Al–Si co-doped polar o-phase Hf0.5Zr0.5O2 (Pca2_1) with Al on 6.25% and Si on 3.12% of cation sites, compensated by vacancies on 1.56% of O sites, stress-free, one quasi-random Zr15Hf14Al2SiO63 cell / DFT-r2SCAN (remark: not checked against measurements; the polar phase is strongly distorted; uncertain, as one strain is very soft) / Hill-averaged bulk modulus: 184 GPa / shear modulus G (VRH): 75 GPa
erbium-doped tetragonal HfO2 (space group P42/nmc) with Er on 18.8% of its cation sites and compensating vacancies on 4.69% of its O sites, stress-free, one quasi-random Hf26Er6O61 cell / DFT-PBEsol (remark: the same calculation in r2SCAN+rVV10 missed its lab check; the tetragonal cell is distorted, and is tetragonal only on average; the cell is held, and may deform if free; nearer to cubic than to tetragonal) / tr(ε^S)/3 (static, relative): 39.7 / lowest principal static dielectric constant at constant strain: 26.5 / ε2^S (static, ε1^S ≤ ε2^S ≤ ε3^S, principal values): 30.2 / largest principal static dielectric constant at fixed strain: 62.3
aqueous-phase Cl2 oxidation of the Si(SiH3)F2-SiH3 cluster model of Si at its Si-Si bond, 3 further explicit waters, etchant at 1 mol/L, multistep oxidation / PBE0-D3(BJ)/SMD//B3LYP-D4 (remark: this method missed its lab check) / free energy of the pre-reaction complex with respect to the isolated reactants at 25 °C: 30.2 kJ/mol / activation free energy ΔG‡ from the isolated reactants to TS1 at 25 °C (H transfer with formation of the Si-O bond): 64.8 kJ/mol / G_rel of the intermediate (adduct, 25 °C, separated reactants as reference): 41.8 kJ/mol / ΔG(isolated reactants → TS2) at 25 °C (Si-Cl forms while Si-Si and Cl-Cl break in TS2): 59.2 kJ/mol / G_rel of the product complex (25 °C, reference: infinitely separated reactants): -381.8 kJ/mol
gaseous IF6, name: iodine hexafluoride / ωB97M-V//ωB97X-D3(BJ) / F 2p character of the excess-electron orbital in the relaxed anion: 74 % / I 5s character of the excess-electron orbital in the relaxed anion: 19 % / I 5p character of the excess-electron orbital in the relaxed anion: 5 % / √⟨r²⟩ of the excess-electron orbital at the anion's equilibrium structure: 2.0 Å
aqueous conversion of [Zn(HS)(H2O)4]⁺ (distorted trigonal bipyramidal, singlet) to [Zn(HS)(H2O)5]⁺ (octahedral, singlet), balanced by liquid water; ligand, in any protonation state: sulfide / LC-ωPBE-D3(BJ)/SMD//B3LYP-D4 with no outer waters (remark: not checked against measurements) / standard Gibbs energy change (ΔG°, 25 °C): 15.8 kJ/mol
one Mo adatom on Mo(110) with substitutional Ni at x = 0.25 in the first atomic layer / RPBE (remark: the same calculation in r2SCAN+rVV10 missed its lab check on metal adatoms; the added element's arrangement is assumed) / energy of adsorption from the free atom (negative for stable adsorption): -4.740 eV
α-Al2O3 (R-3c), F on O's site next to interstitial H, in its lowest form at each charge / DFT-HSE06 (remark: not checked against measurements) / relaxation volume ΔV_rel of the 0 charge state: 5.4 Å^3 / biaxial strain coefficient of the formation energy, (001) plane, tensile strain positive, charge state q = 0: -175 meV/% / strain sensitivity of the defect formation energy under [100] uniaxial tensile stress, signed minimum over orientations (q = 0): -103 meV/% / dE_f/dε for uniaxial stress ∥ [100] (ε > 0 in tension, q = 0, max. over orientations): -23 meV/%
cleavage of the Ge–Ge bond in the Ge cluster model GeH2(GeH3)-GeH3 by aqueous OH⁻, 3 further explicit waters, etchant at 1 mol/L, direct path with no adduct / DLPNO-CCSD(T)/CBS//B3LYP-D4 plus ωB97M-V/SMD solvation (remark: this method missed its lab check; the change with temperature is unreliable; ωB97M-V's barriers for Ge and SiGe are far above those from measured etch rates) / lg(k/s⁻¹) per bond from Eyring theory at 80 °C and c(etchant) = 1 mol/L: -5.2